First-principles data

According to DFT (r2SCAN), H migration by the interstitial mechanism in θ-Al2O3 (C2/m) (path: the lowest for long-range travel along one line, charge -1) (remark: not checked against measurements) has a migration barrier at a hydrostatic volume change of -1.5% of 1.341 eV, a migration barrier at a hydrostatic volume change of +1.5% of 1.319 eV, a migration barrier at -2% biaxial strain in the (001) plane of 1.369 eV, a migration barrier at +2% biaxial strain in the (001) plane of 1.282 eV, a migration barrier at -1% strain under uniaxial stress along [100] of 1.229 eV and a migration barrier at +1% strain under uniaxial stress along [100] of 1.427 eV.
According to DFT (r2SCAN), an H atom (neighbours In at 1.82 Å (which has 4 O), In at 2.11 Å (5 O); nearest O at 2.71 and 2.85 Å) at an O vacancy holding one H (charge +1; as H on metal; the missing O was bonded to 2 In and 1 Zn; nearest metals In at 1.7 Å, In at 2.4 Å, Ga at 3.1 Å, Zn at 3.3 Å and In at 3.6 Å) in low-density a-InGaZnO4 (ρ = 4.75 g/cm³) (remark: such values missed their lab check, which had only other elements; a learned potential made the glass) has a quadrupole coupling C_Q of ²H of 0.038 MHz and a field-gradient asymmetry η of 0.63.
At the r2SCAN ΔSCF on r2SCAN+rVV10 geometries level, an O atom (bonded to Mo, and to Mg of the surface; O-Mo 1.72 Å, O-surface Mg 2.13 Å) of intact adsorbed MoO2Cl2 on clean (100) surface of MgO (adsorption density 0.71 nm⁻²) (remark: its lab check passed, but had no case like this; a bond of the surface opens; less sure, as electrons probably drifted into a level that the hole pulls down) shows a core-level O 1s binding energy (from the vacuum level of the adsorbate-free surface, calibrated to one measured line) of 535.30 eV, a core-level O 1s binding-energy shift (relative to the substrate's own line) of 1.43 eV and a final-state (screening) part of the O 1s shift (relative to the substrate's own line) of -1.02 eV.
At the LAK on r2SCAN geometries level, an O atom (bonded to 3 Ga; 2.89 Å from the defect) at interstitial H (charge -1; as H on metal; nearest metals Ga at 1.6 Å, Ga at 2.1 Å, Ga at 3.0 Å, Ga at 3.1 Å and Zn at 3.3 Å) in amorphous ternary oxide containing gallium and zinc in a mole ratio of 5 to 1 (remark: such values missed their lab check; a learned potential made the glass; usually not the lowest form at this charge; includes a lasting rearrangement of the glass) shows a quadrupole coupling C_Q of ¹⁷O of 4.65 MHz.
At the PBE0-D3(BJ)//ωB97X-D3(BJ) level, the gas-phase ion-pair formation e⁻ + SnCl2(thf) → SnCl2⁻ + THF⁺ + e⁻ (thf: tetrahydrofuran) (remark: not checked against measurements) shows a thermochemical threshold energy at 0 K of 8.28 eV.
At the PBEsol ΔSCF on r2SCAN+rVV10 geometries level, a Mg atom (bonded to 4 N) of gaseous bis(N,N'-diisopropylacetamidinato)magnesium (Mg(iPr-amd)2) (gas phase, single molecule) (remark: its lab check passed, but lacked some of these elements) shows a core-level Mg 2p3/2 binding-energy shift (relative to Mg bonded to 10 C in gaseous MgCp2) of -1.80 eV.
At the PBE0-D3(BJ) level, the gas-phase reaction Sn(tBu)(NMe2)3 + NH3 → Sn(NH2)(NMe2)3 + isobutane (remark: not checked against measurements; the barrier from the reactants' complex may be much higher) shows an activation enthalpy at 298 K (one step, from separated reactants) of 177.8 kJ/mol and an activation entropy at 298 K and 1 bar (one step, from separated reactants) of -156 J/(mol K).
According to ωB97M-V//PBE0-D3(BJ), the gas-phase reaction AlH2(OEt) → AlH2(OH) + C2H4 (remark: not checked against measurements) has a reaction enthalpy at 298 K of 51.8 kJ/mol, a Gibbs energy of reaction at 298 K and 1 bar of 9 kJ/mol, a Gibbs energy of reaction at 500 K and 1 bar of -21 kJ/mol and a Gibbs energy of reaction at 700 K and 1 bar of -51 kJ/mol.
According to a collision-limit estimate on ωB97M-V//PBE0-D3(BJ), the gas-phase reaction WI6 → WI5 + I (remark: not checked against measurements; unsure, as CCSD(T) disagrees; at the collision or kT/h limit) has a log10 of an upper bound on the high-pressure rate constant in s⁻¹ (200 °C) of 13.0, a log10 of an upper bound on the high-pressure rate constant in s⁻¹ (300 °C) of 13.1 and a log10 of an upper bound on the high-pressure rate constant in s⁻¹ (400 °C) of 13.1.
At the HSE06 ΔSCF on r2SCAN+rVV10 geometries level, an Al atom (bonded to 3 C, and to 2 O of the surface) of intact adsorbed AlMe3 on hydroxylated monoclinic HfO2(-111), with 2.3 terminal OH and 2.3 bridging OH per nm² (coverage 0.76 per nm²) (remark: its lab check passed, but had no case like this; its calibration, in a metal, may not carry over) shows a core-level Al 2p3/2 binding energy (from the vacuum level of the adsorbate-free surface, calibrated to one measured line) of 78.22 eV.
At the DFT (PBEsol) level, fcc Ir Σ3 (11 11 -1)/(115) [1-10] asymmetric tilt grain boundary (remark: the same calculation in r2SCAN missed its lab check) shows a grain boundary energy of 1.258 J/m².
At the DFT (PBEsol) level, wurtzite-type Al0.75Sc0.25N with yttrium substituted on 8.33% of the cation sites ((0001) growth plane, +1% biaxial strain, disorder represented by a single quasi-random Al32Sc12Y4N48 supercell) (remark: not checked against measurements) shows a static permittivity perpendicular to c (at fixed strain) of 10.40 and a static permittivity along c (at fixed strain) of 15.10.
According to PBE0-D3(BJ)//ωB97X-D3(BJ), the gas-phase dissociative electron attachment e⁻ + La(iPrCp)2 → La(iPrCp)⁻ + iPrCp (remark: not checked against measurements) has a thermochemical threshold energy at 0 K of 3.57 eV.
At the transition-state theory on HSE06-D3(BJ)//r2SCAN+rVV10 level, MoCl5 adsorbed on a full inhibitor layer of bis(dimethylamino)dimethylsilane (bound by SiMe2(NMe2)2 + H* → SiC4H12N* + C2H7N; 0.7 per nm²) on methyl-terminated amorphous SiO2 with residual OH (2.8 Si-CH3 and 1.4 OH per nm²), a model of SiOCH (surface cell area 1.45 nm², p = 10 Pa) (remark: not checked against measurements; its electronic state is in doubt; one patch of a glass that a learned potential made; the adsorbed precursor is ionized, so this holds only at about one per cell; the slab may have a lower form; with estimated vibrations) shows a log10 of the equilibrium fractional coverage by the intact molecule, ignoring reactions (400 °C) of -6.6.
According to r2SCAN+rVV10//rev-vdW-DF2, SiBrCH3* dissociation to CH3* + SiBr* on Si-terminated TiSi2 (C54) (111) (remark: not checked against measurements) has a reaction energy (each species adsorbed separately) of 0.45 eV.
According to CCSD(T)//ωB97X-D3(BJ), the gas-phase ion-pair formation e⁻ + CuCl(OH) → CuCl⁺ + OH⁻ + e⁻ (remark: not checked against measurements) has a thermochemical threshold energy at 0 K of 10.84 eV.
At the DD-r2SCAN level, Pt on Ga's site in wurtzite GaN (P63mc) (net spin 1 μB at charge +2 and 2 μB at charge +1) shows a transition level above valence band (+2/+1) of 0.57 eV and a transition level below conduction band (+2/+1) of 3.12 eV.
At the r2SCAN+rVV10 level, wurtzite GaN with 16.7% Be and 16.7% Ti on the cation sublattice (fully relaxed Ga32Be8Ti8N48 supercell, one special quasi-random structure) (remark: not checked against measurements) shows a static permittivity perpendicular to c (at fixed strain) of 11.46 and a static permittivity along c (at fixed strain) of 13.84.
According to ωB97M-V/SMD//B3LYP-D4, the hydrolytic scission of the Si–Si bond of the silicon model cluster SiH(SiH3)2-SiH3 in water with assistance from ethylenediamine (EDA) (3 extra explicit H2O, [etchant] = 1 M, associative pathway) (remark: this method missed its lab check) has a gas-phase electronic part of the Gibbs energy barrier at 25 °C of 58.6 kJ/mol, a continuum solvation part of the Gibbs energy barrier at 25 °C of -22.6 kJ/mol, a zero-point part of the Gibbs energy barrier at 25 °C of -6.2 kJ/mol, a thermal enthalpy part of the Gibbs energy barrier at 25 °C of 1.0 kJ/mol and an entropic (-TΔS) part of the Gibbs energy barrier at 25 °C of 50.7 kJ/mol.
According to LAK on r2SCAN geometries, an In atom (neighbours O at 2.07, 2.15, 2.17, 2.20, 2.28 and 2.30 Å; nearest metal Zn at 2.90 Å; 3.91 Å from the defect) at interstitial H (charge 0; as H on metal; nearest metals Zn at 1.6 Å, Zn at 1.8 Å, Zn at 2.4 Å, Zn at 3.2 Å and Zn at 3.3 Å) in amorphous In-Ga-Zn oxide (In:Ga:Zn = 5:1:6) (remark: a learned potential made the glass; the structure isn't a minimum in HSE06; this form is never the stable one in HSE06) has a net s spin on the atom (in its PAW sphere) of -0.002 electrons, a net p spin on the atom (in its PAW sphere) of -0.001 electrons and a net d spin on the atom (in its PAW sphere) of 0.001 electrons.
At the DFT (r2SCAN) level, Ge (Fd-3m) (under a constant hydrostatic pressure of 4 GPa, in shear on (111) along [11-2], other stresses relaxed, stress and strain counted from the hydrostatic state) shows a strain normal to the plane (at 1.4% shear strain) of 0.0 %, a strain normal to the plane (at 3.5% shear strain) of 0.0 %, a strain normal to the plane (at 7% shear strain) of 0.1 %, a strain normal to the plane (at 10.5% shear strain) of 0.2 %, a strain normal to the plane (at 14% shear strain) of 0.3 % and a strain normal to the plane (at 17.5% shear strain) of 0.3 %.
At the rev-vdW-DF2 level, the CHCHCHCHCH + O → CHCHCHCHC + OH reaction with all species adsorbed on Rh(111) shows a C-H distance in the transition state (breaking bond) of 1.42 Å, a H-O distance in the transition state (forming bond) of 1.29 Å, a magnitude of the transition state's imaginary frequency (rigid slab) of 1721 cm-1, a net Bader charge on the adsorbate in the transition state of -1.04 e and a zero-point correction to the forward barrier of -0.15 eV.
At the transition-state theory on PBE0-D3(BJ) level, the gas-phase reaction Y(iPr-amd)3 + H2O → Y(OH)(iPr-amd)2 + HiPr-amd (iPr-amd: N,N'-diisopropylacetamidinato) (remark: not checked against measurements; the saddle lies below the separated products; the reactants first form a complex; the barrier from the reactants' complex may be much higher) shows a log10 of the rate per molecule in s⁻¹ under 100 Pa of the co-reactant (200 °C) of 5.9, a log10 of the rate per molecule in s⁻¹ under 100 Pa of the co-reactant (300 °C) of 5.7 and a log10 of the rate per molecule in s⁻¹ under 100 Pa of the co-reactant (400 °C) of 5.1.
According to rev-vdW-DF2, CCOH* on Ru(0001) has a net Bader charge on the adsorbate of -0.73 e, a work function change on adsorption (one adsorbate per 1.02 nm²) of -0.10 eV and a highest harmonic wavenumber of the adsorbate of 3605 cm-1.
According to r2SCAN+rVV10 with HSE06 band edges, copper in an interstitial position in 1T-HfS2 (P-3m1, #164) (using elemental reference phases for the atomic chemical potentials) (remark: a lower state may be missing; not checked against measurements) has a formation energy with Fermi level in mid gap of -0.26 eV and a most stable charge with Fermi level in mid gap of 1 e.
According to hybrid DFT (HSE06), zinc on the silicon site in sinoite (N2OSi2) (M_tot = 3 μ_B at q = +1, M_tot = 2 μ_B at q = 0, metastable state at q = 0) (remark: the spin is unsure) has a transition level above valence band (+1/0) of 0.55 eV and a transition level below conduction band (+1/0) of 6.04 eV.
According to r2SCAN+rVV10, the reaction Cl* + H* → HCl(g) (recombinative desorption) at the two atoms of one dimer (Si-Cl and Si-H) on Si(001)-2×1:H (otherwise fully H-covered) at +3.0% in-plane strain (surface cell area 2.51 nm²) (remark: not checked against measurements) has a reaction energy (to the separated products) of 3.02 eV, a reaction energy (to the adsorbed products, before desorption) of 2.76 eV and a desorption energy of the gaseous product of 0.26 eV.
According to r2SCAN+rVV10, the reaction Mo(NMe2)4 → C8H23MoN4* + H* (by C-H scission; Mo(NMe2)4 = tetrakis(dimethylamido)molybdenum) at a full inhibitor layer of butanethiol (bound by BuSH → C4H9S* + ½ H2; 5.9 per nm²), less one molecule per cell, on clean molybdenum (110) surface (1.54 nm² surface unit cell) (remark: not checked against measurements; a higher saddle may lie on the way; an unconfirmed saddle; its electronic state is in doubt) has an activation barrier (from the adsorbed state) of 3.26 eV.
According to r2SCAN+rVV10 on rescaled r2SCAN geometries, H migration by the interstitial mechanism in RhAl (Pm-3m) (remark: not checked against measurements) has a migration barrier for diffusion in three dimensions (without zero-point energy) of 0.35 eV and a migration barrier for diffusion in three dimensions (with zero-point energy from r2SCAN) of 0.36 eV.
According to r2SCAN+rVV10, a Pca2_1 ZrO2 (001) slab in vacuum (6 cation layers) ([001] polar axis, 1 N per 27 Å² cell replacing O on the positive side, each paired with one H⁺ added to the negative side) (remark: not checked against measurements) has a mean bond length of N bound to 4 cations (inside the film) of 2.12 Å and a mean Bader charge of N bound to 4 cations (inside the film) of -1.66 e.
At the r2SCAN+rVV10 level, an inhibitor layer of hexanethiol (bound by HexSH → C6H13S* + ½ H2) on bare Cu(111) (1.48 nm² cell, 0.7 molecules per nm²) shows a mean length of the S-Cu bonds to the surface of 2.26 Å, a mean Bader charge of a molecule's largest adsorbed fragment of -0.40 e and a change in the cell's dipole moment from the uninhibited surface (positive if its positive end points outward) of 0.59 e Å.
According to r2SCAN+rVV10, a surface Al atom (bonded to 6 Ru and 3 Al, and to C of the adsorbate; level with the adsorbate-free surface's top heavy atom) beside reacted CF (split into C (on Al and Ru) and F (on Al and Ru)) on clean (110) surface of RuAl (adsorption density 1.00 nm⁻²) (remark: other products may be lower) has a shortest bond length Al-Ru of 2.53 Å, a longest bond length Al-Ru of 2.61 Å, a shortest bond length Al-Al of 2.92 Å, a longest bond length Al-Al of 3.01 Å and a bond length Al-C (to the adsorbate) of 2.36 Å.